Simulation summary

Task: estimate the DFT (r2SCAN) result for KNaRe$_{2}$O$_{8}$ (#12).
Answer: electron density of states mass 9.9 m_e, effective density of conduction states at 300 K 7.8e+20 per cm³, distance to the next conduction band 0.01 eV, hole mass 6.4 m_e, hole density of states mass 18 m_e and effective density of valence states at 300 K 2e+21 per cm³